Relaxed structures from a DFT study of these cases:
- the reaction Al(NH2)* + F* + NH3(g) → Al(NH2)2* + HF(g) at a top Al atom (originally bonded to 3 O and 3 F) on fluorinated α-Al2O3(0001), with 15.3 F per nm²
- the reaction Al(NH2)2* + F* → Al vacancy + AlF(NH2)2(g) at a top Al atom (originally bonded to 3 O and 3 F) on fluorinated α-Al2O3(0001), with 15.3 F per nm²
- the reaction Al* + 3 F* → Al vacancy + AlF3(g) at a top Al atom (originally bonded to 3 O and 3 F) on fluorinated α-Al2O3(0001), with 15.3 F per nm²
- the reaction Al* + 3 F* + 2 NH3(g) → Al vacancy + AlF(NH2)2(g) + 2 HF(g) at a top Al atom (originally bonded to 3 O and 3 F) on fluorinated α-Al2O3(0001), with 15.3 F per nm²
- a top Al atom (originally bonded to 3 O and 3 F) carrying 1 NH2 (the surface has 1 F fewer) on fluorinated α-Al2O3(0001), with 15.3 F per nm²
- a top Al atom (originally bonded to 3 O and 3 F) carrying 2 NH2 (the surface has 2 F fewer) on fluorinated α-Al2O3(0001), with 15.3 F per nm²

They can include metastable forms and reference structures, such as a clean host or a free molecule. Learned potentials proposed many of the starting structures, and made any amorphous part.

A slab (Al42F40H4N2O42), relaxed in r2SCAN+rVV10 with the first 28 atoms held:
130
Lattice="12.5758 0 0 -6.2879 10.891 0 0 0 25" pbc="T T F"
F 10.91 0.639 6
F 1.387 1.123 6.001
F 3.873 1.349 6.001
F 6.419 2.195 6.001
F 9.472 2.679 6
F -0.618 2.905 6
F 1.928 3.751 6
F 4.981 4.235 6
F 7.466 4.461 6
F -2.563 5.307 6
F 0.489 5.791 6
F 2.975 6.017 6
F 5.521 6.863 6
F -4.002 7.347 6
F -1.516 7.573 6
F 1.03 8.419 6.001
F 4.082 8.903 6
F 6.568 9.129 6
F -3.462 9.975 6
F -0.409 10.459 6
F 2.077 10.684 6
Al 5.391 1.038 6.824
Al 0.899 2.593 6.824
Al 8.984 4.149 6.824
Al 4.492 5.705 6.824
Al 0.001 7.261 6.824
Al -4.491 8.817 6.824
Al 3.594 10.373 6.824
Al 1.798 5.186 7.15
Al 2.691 0.517 7.155
Al 10.783 2.072 7.156
Al 6.29 3.631 7.152
Al -2.696 6.743 7.15
Al 5.392 8.302 7.156
Al 0.9 9.854 7.151
O 4.282 0.078 8.064
O 6.782 0.557 8.066
O 9.608 0.923 8.068
O -0.212 1.629 8.079
O 2.286 2.112 8.065
O 5.115 2.48 8.066
O 7.874 3.186 8.067
O 10.37 3.667 8.064
O 0.622 4.037 8.062
O 3.381 4.741 8.063
O 5.879 5.222 8.067
O 8.703 5.591 8.062
O -1.109 6.302 8.06
O 1.387 6.781 8.061
O 4.216 7.146 8.065
O 6.973 7.856 8.064
O -3.104 8.334 8.061
O -0.276 8.705 8.064
O 2.483 9.412 8.065
O 4.981 9.892 8.077
O -4.771 10.261 8.074
Al 8.093 1.555 8.879
Al 3.593 3.11 8.873
Al -0.899 4.67 8.87
Al 7.186 6.227 8.877
Al 2.696 7.78 8.872
Al -1.8 9.334 8.873
Al 6.288 10.886 8.931
Al 5.394 1.036 9.421
Al 0.89 2.588 9.421
Al 8.985 4.146 9.426
Al 4.494 5.708 9.426
Al -0.001 7.265 9.418
Al -4.5 8.823 9.429
Al 3.606 10.37 9.431
O 8.369 0.108 10.248
O 3.872 1.671 10.237
O 6.698 2.036 10.243
O 9.202 2.513 10.25
O -0.626 3.248 10.236
O 2.197 3.588 10.244
O 4.702 4.073 10.244
O 7.464 4.774 10.242
O -2.291 5.174 10.219
O 0.21 5.634 10.235
O 2.955 6.321 10.222
O 5.801 6.704 10.245
O 8.296 7.187 10.238
O -1.518 7.898 10.235
O 1.304 8.26 10.241
O 3.796 8.727 10.246
O -3.169 9.817 10.226
O -0.673 10.297 10.236
O 11.184 0.475 10.275
O 1.116 0.969 10.26
O 6.569 9.448 10.258
Al 2.705 0.508 11.144
Al 1.786 5.18 11.145
Al -2.702 6.758 11.149
Al 10.808 2.092 11.196
Al 6.288 3.627 11.161
Al 5.38 8.302 11.196
Al 0.903 9.85 11.153
Al 8.087 1.558 11.467
Al 3.595 3.112 11.466
Al -0.925 4.697 11.455
Al 7.189 6.211 11.466
Al 2.69 7.749 11.459
Al -1.786 9.34 11.466
Al 0.01 0.008 11.574
F 7.072 0.391 12.314
F 9.583 1.245 12.344
F 2.574 1.952 12.317
F 5.103 2.798 12.312
F 7.592 3.015 12.317
F -2.027 3.612 12.282
F 0.586 4.364 12.314
F 3.083 4.567 12.313
F 6.164 5.058 12.313
F 8.709 5.912 12.302
F -1.38 6.17 12.296
F 1.642 6.612 12.297
F 4.177 7.33 12.285
F 6.717 7.654 12.335
F -2.826 8.196 12.304
F -0.273 9.02 12.308
F 2.22 9.222 12.32
F -4.689 10.512 12.291
F -2.246 10.82 12.292
N -0.405 1.594 12.484
N 5.206 9.703 12.518
H 0.353 2.254 12.605
H 4.27 10.046 12.699
H -0.818 1.47 13.4
H 5.568 9.366 13.403
